Formula  Space group  System  Theory  Remark  E$_{step}$ per period along the step [meV]  Step energy per unit length [meV/Å]
Co  P6$_{3}$/mmc  step edge parallel to [-12-10] (vicinal tilt toward (0001)) between (10-11) terraces, (20-23) vicinal slab, no reconstruction, step height 1 layer, terrace width 10.0 Å, short first interlayer spacing on the terrace, second-lowest-energy step-edge termination (PBEsol), minimum coordination number 7 at Co  GGA-PBEsol  the same calculation in r2SCAN+rVV10 missed its lab check; depends on the convention for the terraces' area, here their perpendicular projection  287  117.0